According to ωB97M-V/SMD//B3LYP-D4, the aqueous cleavage of the Ge-O bond of Ge(OH)3-OSi(OH)3 (a cluster model of SiGe's oxide) by H2O2 (keeping its O-O bond) (3 additional explicit water molecules, 1 M etchant, associative mechanism) (remark: this method missed its lab check) has a G_rel of the reactant complex (RC) at 25 °C, with the infinitely separated reactants set to zero of 11.6 kJ/mol, a Gibbs free energy of the first transition state (Ge-O bond formation and H transfer) relative to the separated reactants at 25 °C of 50.3 kJ/mol, a free energy of intermediate 1 (adduct) at 25 °C with respect to the separated reactants of 48.5 kJ/mol, a TS2 free energy referenced to the free reactants (H-transfer step, T = 25 °C) of 49.4 kJ/mol, a Gibbs free energy of the second intermediate (adduct) relative to the separated reactants at 25 °C of 45.4 kJ/mol and a ΔG(separated reactants → Ge-O cleavage TS3) at 25 °C of 50.9 kJ/mol.
At the LC-ωPBE-D3(BJ)/SMD//B3LYP-D4 level, the aqueous oxidation of the Si-H bond of Si(SiH3)3-H (a cluster model of silicon) by H2O2 with F⁻ (3 additional explicit water molecules, 1 M preassociated etchant, stepwise oxidation) (remark: this method missed its lab check) shows a G_rel of the reactant complex (RC) at 25 °C, with the infinitely separated reactants set to zero of 29.1 kJ/mol, a Gibbs energy of activation Δ‡G for TS1 measured from the isolated reactants (formation of the Si-F bond, 25 °C) of 78.3 kJ/mol, a relative Gibbs energy of the intermediate adduct (25 °C, separated reactants taken as zero) of 60.0 kJ/mol, a ΔG‡ of TS2 for H transfer with O–H formation, Si–H cleavage and O–O cleavage at 25 °C, measured from the separated reactants of 151.9 kJ/mol and a relative Gibbs energy of the post-reaction complex (25 °C, separated reactants as zero) of -381.1 kJ/mol.
According to PBE0-D3(BJ)/SMD//B3LYP-D4, Si-N bond scission by aqueous HF in Si(OH)2F-NHSiH3 (a model cluster for Si3N4) (3 additional explicit water molecules, 1 M etchant, associative mechanism) (remark: this method missed its lab check) has a G_rel of the reactant complex (RC) at 25 °C, with the infinitely separated reactants set to zero of 11.3 kJ/mol, a Gibbs free energy of the first transition state (Si-F bond formation and 2 H transfers) relative to the separated reactants at 25 °C of 41.6 kJ/mol, a free energy of intermediate 1 (adduct) at 25 °C with respect to the separated reactants of 19.9 kJ/mol, a TS2 free energy referenced to the free reactants (H-transfer step, T = 25 °C) of 19.4 kJ/mol, a Gibbs free energy of the second intermediate (adduct) relative to the separated reactants at 25 °C of -11.7 kJ/mol and a ΔG(separated reactants → Si-N cleavage TS3) at 25 °C of 0.9 kJ/mol.
According to LC-ωPBE-D3(BJ)/SMD//B3LYP-D4, Ge–N bond scission in Ge(OH)3-NHGe(OH)3 (oxidized Ge nitride surface cluster) by aqueous H2O2 with retention of the O–O bond (3 additional explicit water molecules, 1 M etchant, associative mechanism) (remark: this method missed its lab check) has a G_rel of the reactant complex (RC) at 25 °C, with the infinitely separated reactants set to zero of 14.9 kJ/mol, a free energy of intermediate 1 (adduct) at 25 °C with respect to the separated reactants of 59.4 kJ/mol, a TS2 free energy referenced to the free reactants (H-transfer step, T = 25 °C) of 59.7 kJ/mol, a Gibbs free energy of the second intermediate (adduct) relative to the separated reactants at 25 °C of 15.5 kJ/mol, a ΔG(separated reactants → Ge-N cleavage TS3) at 25 °C of 40.0 kJ/mol and a relative Gibbs energy of the post-reaction complex (25 °C, separated reactants as zero) of 14.6 kJ/mol.
According to ωB97M-V/SMD//B3LYP-D4, the B-O bond-breaking reaction of water with the borosilicate glass model BF2-OSi(OH)3 in aqueous solution (+3 explicit H2O, pure H2O, associative) (remark: this method missed its lab check) has a G_rel of the reactant complex (RC) at 25 °C, with the infinitely separated reactants set to zero of 7.2 kJ/mol, a free energy of intermediate 1 (adduct) at 25 °C with respect to the separated reactants of -36.8 kJ/mol, a free energy of the second transition state (3 hydrogen transfers) with respect to the isolated reactants at 25 °C of -12.9 kJ/mol, a Gibbs free energy of the second intermediate (adduct) relative to the separated reactants at 25 °C of -13.6 kJ/mol, a ΔG(separated reactants → B-O cleavage TS3) at 25 °C of 6.6 kJ/mol and a relative Gibbs energy of the post-reaction complex (25 °C, separated reactants as zero) of -21.9 kJ/mol.
According to LC-ωPBE-D3(BJ)/SMD//B3LYP-D4, the aqueous oxidation of the Si-Si bond of Si(OH)-Si under the dimer of a nine-atom cage cut from Si(100) and capped with H (a cluster model of silicon) by peracetic acid (3 additional explicit water molecules, 1 M etchant, stepwise oxidation) (remark: this method missed its lab check) has a G_rel of the reactant complex (RC) at 25 °C, with the infinitely separated reactants set to zero of 11.6 kJ/mol, a Gibbs free energy of the first transition state (Si-O bond formation and 2 H transfers) relative to the separated reactants at 25 °C of 82.2 kJ/mol, a relative Gibbs energy of the intermediate adduct (25 °C, separated reactants taken as zero) of 84.2 kJ/mol, a ΔG(isolated reactants → TS2) at 25 °C (Si-O forms while Si-Si and O-O break in TS2) of 94.9 kJ/mol and a relative Gibbs energy of the post-reaction complex (25 °C, separated reactants as zero) of -492.9 kJ/mol.
At the PBE0-D3(BJ)/SMD//B3LYP-D4 level, the aqueous cleavage of the Si-O bond of Si(CH2NH2)(OH)2-OSiH3 (a cluster model of a low-k film or a silane's monolayer) by HF2⁻ (3 additional explicit water molecules, 1 M etchant, associative mechanism) (remark: this method missed its lab check) shows a G_rel of the reactant complex (RC) at 25 °C, with the infinitely separated reactants set to zero of -42.8 kJ/mol, a Gibbs energy of activation Δ‡G for TS1 measured from the isolated reactants (formation of the Si-F bond, 25 °C) of -15.9 kJ/mol, a relative Gibbs energy of the intermediate adduct (25 °C, separated reactants taken as zero) of -35.9 kJ/mol, a Gibbs free energy change ΔG on going from the separated reactants to the second TS (Si–O scission) at 25 °C of 3.5 kJ/mol and a relative Gibbs energy of the post-reaction complex (25 °C, separated reactants as zero) of -28.3 kJ/mol.
According to LC-ωPBE-D3(BJ)/SMD//B3LYP-D4, the aqueous cleavage of the Si-C bond of Si(OH)3-CH2SiH3 (a cluster model of SiC or SiCO) by water (helped by NH3) (3 additional explicit water molecules, 1 M etchant, associative mechanism) (remark: this method missed its lab check) has a G_rel of the reactant complex (RC) at 25 °C, with the infinitely separated reactants set to zero of 14.7 kJ/mol, a Gibbs free energy of the first transition state (Si-O bond formation and H transfer) relative to the separated reactants at 25 °C of 65.4 kJ/mol, a relative Gibbs energy of the intermediate adduct (25 °C, separated reactants taken as zero) of 62.1 kJ/mol, a ΔG‡(TS2) with respect to the separated reactants for Si–C scission with H transfer at 25 °C of 147.2 kJ/mol and a relative Gibbs energy of the post-reaction complex (25 °C, separated reactants as zero) of -63.1 kJ/mol.
At the PBE0-D3(BJ)/SMD//B3LYP-D4 level, aqueous-phase scission of the indium–nitrogen bond in InCl2(H2O)-NH2 (a molecular model for InN) by HBr (1 M pre-complexed etchant, +3 explicit H2O, new metal-ligand bond forms first) (remark: this method missed its lab check; includes the metal's uptake of water; the metal may hold too few waters) shows a G_rel of the reactant complex (RC) at 25 °C, with the infinitely separated reactants set to zero of -44.2 kJ/mol, a free energy at 25 °C of the intermediate with the bond unbroken and a new non-aqua ligand on the metal centre, relative to the isolated reactants of -53.6 kJ/mol, a Gibbs free energy change ΔG on going from the separated reactants to the second TS (In–N scission) at 25 °C of -3.6 kJ/mol and a relative Gibbs energy of the post-reaction complex (25 °C, separated reactants as zero) of -40.5 kJ/mol.
According to ωB97M-V/SMD//B3LYP-D4, the aqueous cleavage of the Si-O bond of Si(OH)3-OSiH3 (a cluster model of SiO2) by OH⁻ (no further explicit waters, etchant at 1 mol/L, associative path) (remark: this method missed its lab check; with so few waters the separated reactants lie too high, so the etchant seems too reactive) has a G_rel of the reactant complex (RC) at 25 °C, with the infinitely separated reactants set to zero of -52.4 kJ/mol, a Gibbs energy of activation Δ‡G for TS1 measured from the isolated reactants (formation of the Si-O bond, 25 °C) of 0.4 kJ/mol, a relative Gibbs energy of the intermediate adduct (25 °C, separated reactants taken as zero) of -45.5 kJ/mol, a Gibbs free energy change ΔG on going from the separated reactants to the second TS (Si–O scission) at 25 °C of -23.0 kJ/mol and a relative Gibbs energy of the post-reaction complex (25 °C, separated reactants as zero) of -48.2 kJ/mol.
At the DLPNO-CCSD(T)/CBS//B3LYP-D4 plus ωB97M-V/SMD solvation level, Si–Ge hydrolysis (cluster: SiH3-GeH3, model for: SiGe, reagent and solvent: water) (3 additional explicit water molecules, pure water, direct pathway without an adduct) (remark: this method missed its lab check) shows a G_rel of the reactant complex (RC) at 25 °C, with the infinitely separated reactants set to zero of 23.3 kJ/mol, a Gibbs energy of the first transition state relative to the separated reactants (Si-O forms, Si-Ge breaks and 2 H transfers, 25 °C) of 121.2 kJ/mol, a ΔG(INT) relative to isolated reactants (bond cleaved, new group on central atom, T = 25 °C) of 100.9 kJ/mol and a relative Gibbs energy of the post-reaction complex (25 °C, separated reactants as zero) of -36.5 kJ/mol.
At the LC-ωPBE-D3(BJ)/SMD//B3LYP-D4 level, the aqueous cleavage of the Ge-Ge bond of Ge(OH)3-GeH3 (a cluster model of germanium) by HF2⁻ (3 further explicit waters, etchant at 1 mol/L, associative path) (remark: this method missed its lab check) shows a G_rel of the reactant complex (RC) at 25 °C, with the infinitely separated reactants set to zero of 20.7 kJ/mol, a Gibbs energy of activation Δ‡G for TS1 measured from the isolated reactants (formation of the Ge-F bond, 25 °C) of 48.1 kJ/mol, a free energy of intermediate 1 (adduct) at 25 °C with respect to the separated reactants of 40.8 kJ/mol, a ΔG(TS2, Ge–Ge cleavage) vs. separated reactants at 25 °C of 156.8 kJ/mol, a Gibbs free energy of the second intermediate (bond cleaved, new group on the central atom) relative to the separated reactants at 25 °C of 149.8 kJ/mol and a ΔG(TS3, H transfer) vs. separated reactants at 25 °C of 143.4 kJ/mol.
According to ωB97M-V/C-PCM//B3LYP-D4, aqueous Zr-O scission with F⁻ as the etching species (ZrF3-OZr(OH)3 cluster for ZrO2) (3 additional explicit waters, etchant concentration 1 mol/L, via initial coordination of the entering group to the metal) (remark: this method missed its lab check; includes the metal's uptake of water; the metal may hold too few waters; forms with a further bridge, which can be much lower, were left out) has a G_rel of the reactant complex (RC) at 25 °C, with the infinitely separated reactants set to zero of -126.4 kJ/mol, a Gibbs energy of activation Δ‡G for TS1 measured from the isolated reactants (formation of the Zr-F bond, 25 °C) of -103.1 kJ/mol, a free energy at 25 °C of the intermediate with the bond unbroken and a new non-aqua ligand on the metal centre, relative to the isolated reactants of -210.8 kJ/mol, a Gibbs free energy change ΔG on going from the separated reactants to the second TS (Zr–O scission) at 25 °C of -129.5 kJ/mol and a relative Gibbs energy of the post-reaction complex (25 °C, separated reactants as zero) of -154.9 kJ/mol.
At the DLPNO-CCSD(T)/CBS//B3LYP-D4 plus ωB97M-V/SMD solvation level, the silicon nitride wet-etch step in which aqueous H3O⁺ breaks the Si-N bond of the model cluster Si(OH)3-NH2 by acid hydrolysis (2 additional explicit water molecules, 1 M etchant, associative mechanism) (remark: this method missed its lab check) shows a G_rel of the reactant complex (RC) at 25 °C, with the infinitely separated reactants set to zero of -22.5 kJ/mol, a Gibbs energy of activation Δ‡G for TS1 measured from the isolated reactants (formation of the Si-O bond, 25 °C) of -15.8 kJ/mol, a relative Gibbs energy of the intermediate adduct (25 °C, separated reactants taken as zero) of -30.0 kJ/mol, a Gibbs free energy of TS2 (Si–N bond cleavage with 4 H transfers) relative to the separated reactants at 25 °C of 7.3 kJ/mol and a relative Gibbs energy of the post-reaction complex (25 °C, separated reactants as zero) of -88.5 kJ/mol.
According to ωB97M-V/C-PCM//B3LYP-D4, the aqueous cleavage of the Si-N bond of Si(OSiH3)2(OH)-NHSiH3 (a cluster model of silicon oxynitride) by OH⁻ (3 further explicit waters, etchant at 1 mol/L, associative path) (remark: this method missed its lab check) has a G_rel of the reactant complex (RC) at 25 °C, with the infinitely separated reactants set to zero of -8.8 kJ/mol, a Gibbs free energy of the first transition state (Si-O bond formation and H transfer) relative to the separated reactants at 25 °C of 33.1 kJ/mol, a free energy of intermediate 1 (adduct) at 25 °C with respect to the separated reactants of -7.6 kJ/mol, a TS2 free energy referenced to the free reactants (H-transfer step, T = 25 °C) of 34.8 kJ/mol, a Gibbs free energy of the second intermediate (adduct) relative to the separated reactants at 25 °C of 29.0 kJ/mol and a relative Gibbs energy of the post-reaction complex (25 °C, separated reactants as zero) of -44.5 kJ/mol.
At the DLPNO-CCSD(T)/CBS//B3LYP-D4 plus ωB97M-V/SMD solvation level, the aqueous cleavage of the Si-N bond of Si(NH2)2F-NHSiH3 (a cluster model of silicon nitride) by HCl (3 further explicit waters, etchant at 1 mol/L, its parts already together, associative path) (remark: this method missed its lab check) shows a G_rel of the reactant complex (RC) at 25 °C, with the infinitely separated reactants set to zero of -22.6 kJ/mol, a Gibbs energy of activation Δ‡G for TS1 measured from the isolated reactants (formation of the Si-O bond, 25 °C) of 0.8 kJ/mol, a free energy of intermediate 1 (adduct) at 25 °C with respect to the separated reactants of -36.0 kJ/mol, a TS2 free energy referenced to the free reactants (H-transfer step, T = 25 °C) of 1.2 kJ/mol, a Gibbs free energy of the second intermediate (adduct) relative to the separated reactants at 25 °C of -25.9 kJ/mol and a ΔG(TS3, H transfer) vs. separated reactants at 25 °C of -19.7 kJ/mol.